Calculated properties

Cs2Ag4Cl4IBr in Pm; GGA-PBEsol; average distance from Cs to its 6 nearest neighbors: 3.504 Å
tetragonal SrLiNaGeS4 in I-4; GGA-PBEsol (remark: doubtful); Hill-averaged Poisson ratio: 0.315; S-wave velocity of the polycrystalline material: 2.348 km/s; elastic Debye temperature θ_D: 280.6 K